{"formula": "Li9Nb14S28", "sg": "P-1", "xc": "r²SCAN", "incompressibility [GPa]": 67}